First-principles data

Calculations on a pair made of the oxygen interstitial and the vacancy (Oᵢ–V_Al) in aluminum (Al) (Fm3̄m, #225) with PBEsol (remark: not checked against measurements) yield a ΔEf relative to the most stable O site of 0.65 eV.
Calculations on off-center O on Si's site in PtSi (Pnma) with PBEsol (remark: not checked against measurements; a lower pair with a displaced host atom isn't counted; the crystal distorts easily, so it may depend on the cell; may depend on the cell's size; only metastable, as the same atoms are lower as a pair) yield a relative formation energy of O (most stable site = 0) under extreme Pt-rich conditions, at which a native defect forms at no energy cost of 1.28 eV, a relative formation energy of O (most stable site = 0) under extreme Si-rich conditions, at which a native defect forms at no energy cost of 3.20 eV and a formation energy relative to the most stable O site, at the midpoint of the chemical potential range of 2.24 eV.
Calculations on a pair made of the oxygen interstitial and an aluminum monovacancy (Oᵢ–V_Al) in Pd₂Al₃ (P3̄m1, #164) (vacancy on the 2d Al site) with r2SCAN (remark: not checked against measurements; a lower pair with a displaced host atom isn't counted; only metastable, as the same atoms are lower as a pair) yield a relative formation energy of O (most stable site = 0) under extreme Pd-rich conditions, at which a native defect forms at no energy cost of 1.98 eV, a relative formation energy of O (most stable site = 0) under extreme Al-rich conditions, at which a native defect forms at no energy cost of 3.31 eV and a formation energy relative to the most stable O site, at the midpoint of the chemical potential range of 2.43 eV.
With r2SCAN, we obtain for a pair made of the oxygen interstitial and a lanthanum monovacancy (Oᵢ–V_La) in Al₂La (Fd3̄m, #227) (remark: not checked against measurements) a relative formation energy of O (most stable site = 0) under extreme Al-rich conditions, at which a native defect forms at no energy cost of 0.03 eV, a relative formation energy of O (most stable site = 0) under extreme La-rich conditions, at which a native defect forms at no energy cost of 2.67 eV and a formation energy relative to the most stable O site, at the midpoint of the chemical potential range of 1.35 eV.